DFT results

crystal; symmetry; system; functional; remark; result
hexagonal N8Si3Sn3; P-6, #174; Ga_{Si}, 1 in 6; r²SCAN; -; substitution energy E_sub 3.17 eV
α-quartz GeO2; P3221; (0001) surface, 9.6 Å film; PBEsol; -; conduction band minimum below the vacuum level 5.06 eV
orthorhombic F4MgNi; Cmmm, #65; -; PBE; without LO-TO splitting; highest-frequency Γ mode without LO–TO splitting 494 1/cm
willemite-II Si3N4; I-43d; neutral N interstitial, 28-atom cell; rSCAN; -; "net spin magnetic moment per cell 1 μ_B; largest on-site spin moment 0.207 μ_B"
rhombohedral GeSSnTe; R3m, #160; P_{S}, 25% P; r²SCAN; -; "cell length a 4.065 Å; ⟨d⟩ from the doped site to its 6 NNs 2.833 Å; relative change in volume per atom -2.747 %"
hexagonal Mo3S6Se2W; P-6m2, #187; V_{Mo}^0 (site 1 of 2), 36-atom cell, from the pure elements; PET-OMat-S+D3(BJ) (machine-learned potential); -; defect formation energy 6.26 eV
tetragonal CaO6SrTi2; I-42m, #121; (100) surface plane, 5.5 Å film; r²SCAN; -; E_vac − E_VBM 5.80 eV
orthorhombic Ni2Pd3PtSi3; Amm2, #38; (010) surface plane, 10.6 Å film; r²SCAN; -; electron work function 4.69 eV
WMo2S3Se3; Cm; Sb substituting for Se (next to 3 Mo), 1 in 9; PBE+D3(BJ); -; "calculated widest band gap in the vicinity of the Fermi level 0.587 eV; calculated electronic gap between occupied and empty levels 0.000 eV"
monoclinic GeO8Si3; P2, #3; -; r²SCAN; -; "mass per unit volume 4.913 g/cc; mean NN distance 1.770 Å; cell length a 4.134 Å; lattice constant b 5.108 Å; c-axis length 4.560 Å; lattice angle β of the conventional cell 90.65 °"
AsP2N5; Cm; -; PBEsol; -; "harmonic mean of the directional hole effective masses 1.127 m0; Voigt–Reuss–Hill shear modulus 91.19 GPa; E_Hill 214.3 GPa; highest phonon frequency at q = 0 for the cell used in the calculation 1118 1/cm; enthalpy of mixing ΔH_mix from the Imm2 end members P3N5 and As3N5 4.917 meV per atom; Poisson's ratio (Voigt–Reuss–Hill average) 0.175"
LiNbO3; -; thin (0001)-oriented layer, about 9 Å thick, with K for the outermost Li; LDA; -; "mean NN distance 1.957 Å; thickness excluding van der Waals radii 9.515 Å; shortest interatomic distance between a substituted site and the remainder of the film 2.426 Å"